[HSE06] Sc3HfZr2Ru3Ir3 [Imm2]: ΔEf = -1.09 eV/atom
[HSE06] Rh2Ga2Ge [P-3m1] (remark: doubtful: it includes the strain energy of another functional's geometry): ΔEf = -0.66 eV/atom
[GAM] Sr2Si3 [Cmcm] (remark: doubtful: it includes the strain energy of another functional's geometry): ΔEf = -0.07 eV/atom
[LDA] ordered Ba0.5Sr0.5RuO3 [P63/mmc] (remark: doubtful: it includes the strain energy of another functional's geometry): ΔEf = -2.20 eV/atom
[HSE06] VMoF6 [R-3]: ΔEf = -2.97 eV/atom
[HSE06] Ru5Co7 [P-6m2] (remark: doubtful: the cell isn't fully relaxed): ΔEf = 0.07 eV/atom
[MS1] ordered Mg0.5Zn0.5Ge0.5Si0.5As2 [I-4]: ΔEf = -0.25 eV/atom
[PET-MAD-S 1.6 (machine-learned potential)] NaInSe2 [R-3m]: ΔEf = -1.02 eV/atom
[r2SCAN] Fe9AlGa2 [P-3m1]: ΔEf = -0.14 eV/atom
[TM] WReS4 [P-1], 2D sheet, 1-layer (remark: doubtful: it includes the strain energy of another functional's geometry): ΔEf = -0.63 eV/atom
[MACE-MPA-0 (machine-learned potential)] KCuH2 [I-42d]: ΔEf = -0.15 eV/atom
[LDA] GeSb2Te4 [R-3m] (remark: doubtful: it includes the strain energy of another functional's geometry): ΔEf = 0.00 eV/atom [experimental value: formation enthalpy = -79.14 kJ/mol (layered tetradymite-like, 298 K, silver-saturated, extrapolated from 455-505 K, EMF of galvanic cells)]
[r2SCAN+SOC] Sr2P [R-3m]: ΔEf = -1.02 eV/atom
[PBEsol] SrCaAg3 [Cmcm]: ΔEf = -0.27 eV/atom
[mBEEF] Sc6AlN7 [C2/m] (remark: doubtful: it includes the strain energy of another functional's geometry): ΔEf = -1.93 eV/atom
[r2SCAN] YBi2Cu3O6 [C2/m]: ΔEf = -1.50 eV/atom